Relaxed structures from a DFT study of interstitial O near the interface of SiO2 on Si(110)

They can include metastable forms and reference structures, such as a clean host or a free molecule. Learned potentials proposed many of the starting structures, and made any amorphous part.

A periodic cell (H6O74Si152, charge -1, net moment 1 μB), relaxed in HSE06:
232
Lattice="10.8886 0 0 0 11.5491 0 -0.1241 0.8352 31.0585" pbc="T T T"
Si 1.504 0.316 0.634
Si 1.515 4.083 0.557
Si 7.928 2.159 0.657
Si 2.854 6.044 0.681
Si 7.958 6.085 0.651
Si 1.43 7.9 0.663
Si 2.721 9.866 0.722
Si 2.909 2.2 0.8
Si 8.05 9.928 0.812
Si 6.617 0.217 0.858
Si 6.676 4.134 0.869
Si 6.676 8.03 0.874
Si 0.011 0.296 2.509
Si 9.502 2.199 2.458
Si 0.024 4.116 2.454
Si 9.517 6.041 2.461
Si -0.009 7.96 2.55
Si 9.536 9.908 2.621
Si 4.058 6.038 2.705
Si 3.986 9.881 2.71
Si 5.339 0.247 2.788
Si 4.056 2.208 2.815
Si 5.398 4.123 2.798
Si 5.372 7.99 2.791
Si 1.289 0.28 4.517
Si 8.178 2.195 4.462
Si 1.281 4.127 4.487
Si 8.185 6.043 4.463
Si 1.291 7.964 4.532
Si 6.816 0.267 4.589
Si 2.629 2.206 4.631
Si 6.833 4.123 4.609
Si 2.647 6.044 4.564
Si 6.823 7.969 4.607
Si 2.629 9.896 4.592
Si 8.178 9.897 4.558
Si 9.493 2.195 6.425
Si 10.842 4.126 6.432
Si 9.491 6.051 6.431
Si 5.419 0.275 6.484
Si 10.848 0.274 6.458
Si 4.053 2.202 6.499
Si 5.426 4.123 6.493
Si 4.052 6.043 6.462
Si 5.42 7.969 6.496
Si 10.85 7.968 6.471
Si 4.051 9.896 6.475
Si 9.501 9.895 6.491
Si 1.339 0.272 8.375
Si 6.767 0.273 8.404
Si 2.695 2.2 8.408
Si 8.128 2.198 8.353
Si 1.331 4.124 8.355
Si 6.77 4.124 8.411
Si 2.699 6.046 8.385
Si 8.125 6.052 8.357
Si 1.34 7.97 8.386
Si 6.763 7.972 8.424
Si 2.701 9.896 8.405
Si 8.125 9.896 8.398
Si 4.049 2.198 10.327
Si 9.497 2.196 10.269
Si -0.035 4.127 10.274
Si 5.41 4.124 10.326
Si 4.052 6.05 10.311
Si 9.495 6.054 10.272
Si -0.023 7.973 10.31
Si 4.051 9.895 10.338
Si 9.502 9.893 10.304
Si -0.03 11.819 10.293
Si 5.409 11.821 10.322
Si 5.413 7.974 10.352
Si 2.669 2.197 12.227
Si 8.133 2.195 12.189
Si 1.323 4.133 12.2
Si 6.781 4.127 12.232
Si 2.69 6.054 12.224
Si 8.14 6.056 12.197
Si 1.328 7.976 12.25
Si 8.151 9.894 12.229
Si 1.322 11.812 12.224
Si 6.782 11.809 12.226
Si 6.778 7.983 12.277
Si 2.692 9.898 12.264
Si 4.063 2.182 14.112
Si 9.516 2.193 14.084
Si -0.033 4.125 14.119
Si 5.401 4.114 14.139
Si 4.074 6.07 14.127
Si 9.494 6.062 14.112
Si -0.032 11.814 14.146
Si 5.41 11.82 14.135
Si -0.024 7.976 14.185
Si 5.411 7.994 14.212
Si 4.029 9.901 14.214
Si 9.491 9.887 14.162
Si 1.457 4.106 15.944
Si 8.203 2.201 16.008
Si 6.779 4.094 16.035
Si 2.708 6.069 16.023
Si 8.061 6.055 15.969
Si 8.065 9.899 16.04
Si 6.781 11.854 16.037
Si 2.767 2.163 16.051
Si 1.318 11.85 16.077
Si 1.288 7.968 16.155
Si 6.689 7.986 16.204
Si 2.661 9.9 16.163
Si 0.167 4.191 17.841
Si 9.493 5.935 17.783
Si 9.628 2.33 17.906
Si 9.41 9.96 17.937
Si 4.123 2.178 17.989
Si 5.454 4.107 17.991
Si 4.023 5.977 17.963
Si 10.665 7.956 18.002
Si -0.059 11.819 18.003
Si 5.465 11.798 17.983
Si 3.985 9.989 18.149
Si 5.257 7.942 18.185
O 8.59 2.765 19.108
O 8.572 5.509 19.085
H 3.218 2.187 19.174
O 0.985 4.329 19.273
O 3.085 5.902 19.302
O 8.537 10.106 19.325
O 0.86 11.606 19.338
O 6.446 11.715 19.296
O 6.37 4.12 19.362
O 3.136 10.336 19.518
O 6.013 7.682 19.629
Si 7.952 4.139 19.694
Si 1.891 5.309 20.206
Si 7.438 10.856 20.241
Si 0.281 7.922 20.296
Si 1.761 10.683 20.329
O 1.083 9.266 20.67
O 1.028 6.555 20.753
H 9.853 7.958 20.948
O 6.66 9.719 21.067
O 8.296 4.137 21.239
Si 6.075 8.214 21.163
O 8.099 11.893 21.281
O 2.473 4.487 21.446
O 1.895 11.499 21.683
O 4.622 8.298 21.856
O 6.997 7.235 22.076
O 4.922 3.946 22.323
O 3.072 2.078 22.354
Si 3.33 3.655 22.513
O 6.616 2.003 22.744
Si 8.697 4.608 22.716
Si 7.702 0.818 22.782
O 9.162 6.16 22.782
Si 2.043 0.964 22.941
O 0.672 1.746 23.335
Si 6.06 3.389 23.344
O 9.907 3.716 23.257
Si 8.104 7.289 23.283
O 7.317 4.386 23.549
Si 4.44 8.437 23.482
O 8.456 8.87 23.454
O 7.015 11.142 23.538
O 9.015 1.261 23.574
Si 10.195 2.282 23.963
O 2.934 4.039 24.042
O 4.071 6.931 24.011
O 3.392 9.489 23.956
O 5.921 8.842 24.06
O 1.091 9.194 24.126
Si 7.265 9.71 24.204
O 2.586 11.761 24.225
O 5.331 3.212 24.785
O 7.843 6.838 24.838
Si 2.104 10.285 24.862
Si 3.91 3.788 25.319
Si 3.614 6.689 25.542
O 0.639 10.95 25.513
O 10.112 2.54 25.571
H -0.051 10.291 25.596
O 2.011 6.815 25.719
O 7.638 9.983 25.754
O 4.09 5.219 26.044
O 10.275 7.116 25.962
O 9.022 4.863 26.147
Si 8.799 6.463 26.087
H 6.611 0.714 26.291
O 3.265 2.709 26.318
O 4.355 7.806 26.424
O 2.821 10.002 26.357
Si 9.462 3.432 26.746
Si 0.798 7.035 26.738
Si 6.754 10.892 26.778
O 5.328 10.216 26.978
Si 4.039 9.266 27.054
O 8.104 7.026 27.436
O 8.143 2.787 27.452
O 1.379 1.357 27.642
Si 2.655 2.321 27.743
O 1.002 8.33 27.671
O 0.815 5.827 27.8
O 10.488 3.593 27.993
O 7.485 10.903 28.226
O 9.868 12.047 28.399
O 2.186 3.681 28.503
O 9.691 9.447 28.515
O 3.751 1.534 28.644
Si 0.783 4.475 28.632
O 3.864 8.893 28.644
Si 7.477 3.352 28.81
O 7.41 4.948 28.771
Si 7.415 6.546 28.801
Si 0.369 9.198 28.845
Si 0.549 12.132 28.77
O 5.952 2.856 28.916
O 5.904 7.111 28.911
Si 8.927 10.822 28.889
O 1.115 10.629 28.97
Si 4.748 7.986 29.634
Si 4.806 2.079 29.724
O 8.318 2.907 30.138
O 8.289 6.994 30.111
O 0.671 1.326 30.217
O 0.537 4.803 30.205
O 0.484 8.513 30.311
O 3.755 6.989 30.451
O 8.812 10.877 30.5
O 5.506 0.906 30.588
O 4.007 3.048 30.747
O 5.5 8.973 30.674
H 3.551 10.705 30.651
H 5.585 5.025 30.806

A periodic cell (H6O74Si152, charge -2), relaxed in HSE06:
232
Lattice="10.8886 0 0 0 11.5491 0 -0.1241 0.8352 31.0585" pbc="T T T"
Si 1.518 4.136 0.515
Si 1.341 0.428 0.613
Si 7.923 6.099 0.646
Si 7.893 2.177 0.663
Si 2.832 6.114 0.677
Si 1.464 8.017 0.695
Si 2.666 10.014 0.747
Si 2.858 2.214 0.799
Si 8.049 9.986 0.821
Si 6.58 0.243 0.88
Si 6.646 4.153 0.907
Si 6.675 8.08 0.852
Si 0.013 4.146 2.426
Si 9.497 2.216 2.455
Si 9.506 6.076 2.453
Si 0.018 0.329 2.595
Si 10.866 8.003 2.553
Si 9.529 9.957 2.644
Si 4.049 6.093 2.702
Si 3.964 9.945 2.71
Si 5.312 0.306 2.813
Si 4.027 2.267 2.811
Si 5.376 4.171 2.836
Si 5.36 8.049 2.778
Si 8.175 2.24 4.461
Si 1.268 4.163 4.473
Si 8.18 6.085 4.465
Si 1.279 8.002 4.538
Si 1.276 0.316 4.583
Si 6.81 0.313 4.597
Si 2.618 2.244 4.642
Si 6.83 4.166 4.63
Si 2.635 6.082 4.563
Si 6.808 8.007 4.604
Si 2.622 9.934 4.607
Si 8.163 9.932 4.567
Si 9.489 2.231 6.431
Si 10.84 4.161 6.431
Si 9.488 6.087 6.436
Si 5.415 0.31 6.493
Si 10.843 0.308 6.51
Si 4.048 2.239 6.505
Si 5.422 4.16 6.511
Si 4.042 6.075 6.466
Si 5.414 7.997 6.5
Si 10.846 8.004 6.484
Si 4.049 9.927 6.485
Si 9.493 9.93 6.502
Si 1.339 0.3 8.412
Si 6.767 0.302 8.413
Si 2.697 2.229 8.421
Si 8.129 2.228 8.363
Si 1.33 4.151 8.36
Si 6.771 4.153 8.427
Si 2.698 6.073 8.395
Si 8.129 6.079 8.368
Si 1.34 7.999 8.398
Si 6.763 7.997 8.427
Si 2.704 9.924 8.42
Si 8.124 9.922 8.411
Si -0.025 0.292 10.325
Si 5.415 0.295 10.336
Si 4.054 2.222 10.34
Si 9.501 2.218 10.281
Si -0.029 4.149 10.286
Si 5.416 4.148 10.346
Si 4.055 6.072 10.322
Si 9.501 6.076 10.284
Si -0.017 7.995 10.326
Si 9.505 9.915 10.318
Si 5.419 7.995 10.357
Si 4.057 9.917 10.352
Si 2.682 2.214 12.245
Si 8.144 2.212 12.205
Si 1.332 4.148 12.214
Si 2.7 6.069 12.24
Si 8.152 6.071 12.213
Si 8.162 9.911 12.245
Si 1.333 11.83 12.25
Si 6.791 11.827 12.241
Si 6.79 4.144 12.252
Si 1.337 7.993 12.266
Si 6.789 7.998 12.279
Si 2.703 9.915 12.282
Si 4.077 2.195 14.132
Si 9.531 2.203 14.098
Si -0.016 4.135 14.14
Si 4.085 6.08 14.144
Si 9.509 6.071 14.129
Si 5.418 4.126 14.164
Si -0.009 7.986 14.204
Si 5.425 8.002 14.21
Si 4.044 9.912 14.232
Si 9.506 9.899 14.179
Si -0.014 11.825 14.173
Si 5.426 11.832 14.155
Si 8.227 2.208 16.027
Si 1.473 4.112 15.971
Si 2.728 6.073 16.047
Si 8.088 6.056 15.994
Si 2.788 2.171 16.075
Si 6.8 4.099 16.062
Si 8.085 9.909 16.058
Si 1.342 11.853 16.102
Si 6.799 11.862 16.059
Si 1.304 7.971 16.175
Si 6.712 7.99 16.187
Si 2.683 9.899 16.188
Si 9.518 5.931 17.816
Si 9.657 2.33 17.925
Si 0.203 4.193 17.884
Si 4.146 2.18 18.014
Si 5.483 4.106 18.024
Si 4.05 5.977 17.986
Si 10.682 7.959 18.024
Si 9.428 9.963 17.958
Si -0.032 11.819 18.026
Si 5.48 11.794 18.005
Si 5.308 7.934 18.163
Si 4.009 9.977 18.174
O 8.599 2.749 19.114
O 8.603 5.494 19.119
H 3.242 2.19 19.199
O 1.032 4.328 19.315
O 3.122 5.909 19.332
O 6.452 11.698 19.323
O 6.397 4.12 19.4
O 8.563 10.114 19.35
O 0.886 11.604 19.364
O 6.172 7.651 19.544
O 3.158 10.32 19.547
Si 7.983 4.122 19.724
Si 1.932 5.319 20.247
Si 0.3 7.924 20.315
Si 7.445 10.838 20.266
Si 1.783 10.68 20.357
O 1.098 9.267 20.702
O 1.056 6.563 20.774
H 9.872 7.951 20.968
Si 6.201 8.123 21.095
O 6.673 9.671 21.061
O 8.361 4.091 21.26
O 8.079 11.871 21.32
O 2.523 4.539 21.51
O 1.925 11.495 21.712
O 4.728 8.065 21.753
O 7.146 7.167 22.002
O 3.021 2.109 22.351
O 4.951 3.906 22.382
Si 3.351 3.664 22.575
Si 8.767 4.537 22.748
Si 7.707 0.766 22.839
O 6.61 1.944 22.839
O 9.255 6.084 22.821
Si 2.082 0.945 22.982
O 9.971 3.625 23.273
Si 8.192 7.232 23.269
Si 6.091 3.358 23.41
Si 4.536 8.261 23.362
O 8.506 8.819 23.433
O 0.714 1.63 23.52
O 9.038 1.208 23.592
O 7.374 4.33 23.56
O 7.045 11.068 23.577
O 3.412 9.327 23.65
Si 10.206 2.211 24.046
O 4.12 6.827 23.998
O 5.955 8.761 23.967
O 2.97 4.004 24.115
Si 7.306 9.62 24.21
O 2.802 11.743 24.199
O 0.915 9.856 24.374
Si 2.414 10.185 24.62
O 7.852 6.807 24.812
O 5.378 3.247 24.86
H 0.26 10.49 25.313
Si 3.943 3.781 25.412
Si 3.636 6.688 25.545
O 10.052 2.51 25.632
O 2.042 6.917 25.666
O 7.606 9.816 25.774
O 10.288 6.997 25.923
O 8.938 4.809 26.125
O 4.078 5.236 26.106
Si 8.788 6.412 26.081
O 10.669 11.072 26.1
O 2.889 9.963 26.184
H 6.815 12.195 26.248
O 3.359 2.709 26.429
O 4.422 7.835 26.352
Si 0.809 6.918 26.709
Si 9.368 3.404 26.795
Si 6.82 10.834 26.78
O 5.316 10.3 26.904
Si 4.088 9.285 27.003
O 1.345 1.308 27.287
O 8.02 2.774 27.444
O 8.107 6.987 27.43
Si 0.296 11.644 27.473
O 0.953 5.578 27.578
Si 2.58 2.185 27.747
O 0.916 8.101 27.775
O 10.339 3.611 28.061
O 7.452 10.799 28.262
O 9.802 12.034 28.274
O 1.065 10.586 28.48
O 2.071 3.477 28.575
Si 0.744 4.38 28.624
O 3.87 8.932 28.58
O 9.636 9.411 28.627
O 3.638 1.388 28.69
O 7.229 4.941 28.715
Si 7.331 3.343 28.791
Si 7.368 6.532 28.784
Si 0.342 9.186 28.797
O 5.82 2.798 28.863
O 5.89 7.181 28.887
Si 8.926 10.848 28.907
Si 4.738 8.051 29.621
Si 4.709 2.012 29.721
O 8.177 2.949 30.122
O 0.566 4.941 30.14
O 8.253 6.923 30.102
O 0.562 8.702 30.322
O 0.33 1.559 30.434
O 3.735 7.073 30.441
O 8.773 10.99 30.506
O 5.478 0.898 30.61
O 3.956 3.018 30.739
O 5.492 9.039 30.655
H 3.495 10.762 30.676
H 5.54 5.039 30.854

A periodic cell (H6O74Si152, charge -2), relaxed in HSE06:
232
Lattice="10.8886 0 0 0 11.5491 0 -0.1241 0.8352 31.0585" pbc="T T T"
Si 1.484 4.256 0.519
Si 1.318 0.444 0.584
Si 2.782 6.244 0.619
Si 7.896 6.184 0.645
Si 1.482 8.206 0.589
Si 7.84 2.273 0.695
Si 8.044 10.092 0.736
Si 2.774 2.298 0.787
Si 6.667 8.181 0.826
Si 2.742 10.129 0.827
Si 6.557 0.325 0.891
Si 6.6 4.25 0.913
Si 10.877 4.236 2.43
Si 9.488 6.167 2.442
Si 9.474 2.303 2.459
Si 10.859 8.097 2.464
Si -0.002 0.413 2.57
Si 9.511 10.04 2.582
Si 4.006 6.196 2.663
Si 5.305 0.395 2.831
Si 3.972 2.33 2.797
Si 5.31 4.252 2.821
Si 5.377 8.116 2.774
Si 4.005 10.017 2.774
Si 8.16 2.318 4.466
Si 1.256 4.234 4.472
Si 8.171 6.147 4.463
Si 2.619 6.16 4.545
Si 1.254 8.073 4.489
Si 8.156 9.998 4.529
Si 1.259 0.38 4.566
Si 6.81 0.386 4.602
Si 2.598 2.307 4.648
Si 6.794 4.237 4.608
Si 6.809 8.067 4.606
Si 2.606 9.995 4.619
Si 9.482 2.288 6.432
Si 10.838 4.214 6.436
Si 9.48 6.132 6.436
Si 5.409 0.357 6.495
Si 10.831 0.357 6.498
Si 4.041 2.288 6.505
Si 5.411 4.213 6.508
Si 4.03 6.129 6.453
Si 5.408 8.048 6.498
Si 10.835 8.054 6.453
Si 4.038 9.975 6.493
Si 9.481 9.979 6.477
Si 1.333 0.334 8.405
Si 6.763 0.334 8.416
Si 2.696 2.261 8.425
Si 8.125 2.263 8.366
Si 1.33 4.185 8.363
Si 6.764 4.188 8.425
Si 2.695 6.11 8.389
Si 8.126 6.113 8.374
Si 1.331 8.033 8.38
Si 6.76 8.03 8.425
Si 2.698 9.957 8.426
Si 8.122 9.955 8.399
Si -0.024 0.31 10.323
Si 5.418 0.31 10.345
Si 4.056 2.238 10.345
Si 9.5 2.236 10.286
Si -0.027 4.165 10.291
Si 4.056 6.09 10.32
Si 9.502 6.092 10.293
Si -0.016 8.012 10.32
Si 9.506 9.932 10.311
Si 5.418 4.165 10.351
Si 5.422 8.012 10.359
Si 4.057 9.933 10.357
Si 8.15 2.213 12.216
Si 1.337 4.148 12.22
Si 2.705 6.069 12.242
Si 8.161 6.069 12.232
Si 8.171 9.911 12.247
Si 1.338 11.831 12.248
Si 2.689 2.215 12.254
Si 6.795 4.145 12.261
Si 1.34 7.992 12.265
Si 6.797 7.997 12.28
Si 2.708 9.914 12.288
Si 6.798 11.826 12.252
Si 4.088 2.179 14.143
Si 9.539 2.188 14.112
Si 4.094 6.062 14.148
Si -0.004 4.117 14.151
Si 5.429 4.11 14.18
Si 9.518 6.051 14.157
Si 0.001 7.966 14.212
Si 5.436 7.984 14.21
Si 4.056 9.893 14.235
Si 9.52 9.884 14.183
Si 0 11.812 14.177
Si 5.438 11.816 14.173
Si 8.243 2.18 16.049
Si 1.486 4.078 15.982
Si 8.103 6.016 16.034
Si 2.814 2.143 16.096
Si 6.808 4.065 16.086
Si 2.746 6.035 16.057
Si 8.1 9.88 16.065
Si 1.367 11.824 16.102
Si 6.813 11.834 16.081
Si 1.317 7.933 16.186
Si 6.734 7.956 16.182
Si 2.698 9.862 16.189
Si 9.677 2.283 17.95
Si 0.222 4.147 17.901
Si 9.522 5.869 17.873
Si 4.175 2.135 18.044
Si 4.077 5.922 17.994
Si 10.685 7.906 18.032
Si 9.448 9.92 17.964
Si 5.5 11.737 18.036
Si -0.009 11.772 18.02
Si 5.526 4.056 18.076
Si 5.34 7.872 18.15
Si 4.038 9.91 18.166
H 3.259 2.143 19.22
O 8.634 2.682 19.153
O 8.67 5.414 19.211
O 1.068 4.279 19.321
O 3.14 5.882 19.335
O 0.924 11.543 19.346
O 6.45 4.068 19.443
O 8.602 10.084 19.364
O 6.455 11.609 19.363
O 6.223 7.558 19.514
O 3.17 10.208 19.535
Si 8.034 4.041 19.82
Si 1.961 5.274 20.254
Si 0.304 7.86 20.319
Si 1.803 10.602 20.335
Si 7.469 10.761 20.3
O 1.083 9.214 20.711
O 1.079 6.513 20.783
H 9.88 7.867 20.985
Si 6.261 7.995 21.075
O 6.731 9.543 21.057
O 8.398 3.952 21.354
O 8.081 11.79 21.369
O 2.569 4.503 21.513
O 4.775 7.935 21.72
O 1.983 11.41 21.686
O 7.191 7.011 21.972
O 3.031 2.054 22.318
O 4.969 3.814 22.425
Si 3.365 3.601 22.58
Si 7.689 0.631 22.907
Si 2.074 0.901 22.928
O 6.615 1.832 22.927
Si 8.813 4.273 22.898
O 9.277 5.862 22.938
Si 8.216 7.052 23.262
Si 4.527 8.148 23.312
O 0.695 1.524 23.428
O 8.501 8.666 23.387
O 9.856 3.245 23.472
Si 6.089 3.254 23.474
O 3.377 9.226 23.543
O 6.936 10.896 23.505
O 7.35 4.232 23.637
O 8.977 0.905 23.779
O 4.054 6.752 23.981
O 5.925 8.618 23.971
O 2.952 3.922 24.117
Si 7.292 9.474 24.15
O 2.801 11.677 24.152
O 0.936 9.765 24.285
Si 10.248 1.74 24.383
Si 2.477 10.129 24.542
H 0.333 10.434 24.681
O 7.811 6.758 24.824
O 5.334 3.148 24.908
Si 3.908 3.722 25.427
Si 3.601 6.632 25.538
O 10.733 11.862 25.475
O 2.012 6.913 25.665
O 7.655 9.738 25.7
O 10.004 2.557 25.809
O 10.252 7.059 25.915
O 4.036 5.188 26.101
Si 8.757 6.452 26.104
O 2.896 9.856 26.084
H 6.887 12.139 26.149
O 8.916 4.87 26.242
O 4.416 7.756 26.355
O 3.303 2.711 26.492
Si 0.77 6.893 26.698
O 5.312 10.266 26.699
Si 6.831 10.772 26.665
Si 9.301 3.457 26.904
Si 4.114 9.24 26.926
Si 0.132 11.876 27.066
O 1.227 1.461 27.356
O 8.087 7.078 27.438
O 7.923 2.835 27.498
O 0.877 5.516 27.503
O 0.846 10.552 27.703
Si 2.507 2.252 27.818
O 0.889 8.009 27.839
O 9.635 11.989 27.935
O 10.228 3.655 28.219
O 7.372 10.701 28.182
O 3.896 9.024 28.522
Si 0.331 9.311 28.581
O 9.606 9.436 28.616
O 2.013 3.538 28.667
Si 0.671 4.427 28.663
O 7.171 5.031 28.735
O 3.558 1.436 28.755
Si 7.24 3.433 28.825
Si 7.355 6.616 28.791
Si 8.855 10.863 28.795
O 5.723 2.906 28.883
O 5.89 7.288 28.895
Si 4.722 8.146 29.604
Si 4.646 2.089 29.752
O 8.095 3.032 30.149
O 0.518 5.067 30.15
O 8.25 6.991 30.108
O 0.768 9.206 30.132
O 0.338 1.288 30.349
O 3.699 7.162 30.391
O 8.694 11.14 30.374
O 5.453 0.989 30.622
O 5.443 9.132 30.66
H 3.541 10.888 30.73
O 3.909 3.099 30.773
H 5.508 5.123 30.847
